Yb2ZrS4 (Cmmm) by r2SCAN+U → energy of the trivalent state relative to the divalent state 0.66 eV per ion, volume reduction of the trivalent state relative to the divalent state 11.4 %
CaEuNH (R3m) by r2SCAN+U → energy of the trivalent state relative to the divalent state 0.50 eV per ion, volume reduction of the trivalent state relative to the divalent state 7.4 %
NaEuS2 (R-3m, rhombohedral) by r2SCAN+U → energy of the trivalent state relative to the divalent state -1.24 eV per ion, volume reduction of the trivalent state relative to the divalent state 4.9 %
Eu2PF2 (P-3m1, trigonal) by r2SCAN+U → energy of the trivalent state relative to the divalent state 0.44 eV per ion, volume reduction of the trivalent state relative to the divalent state 10.8 %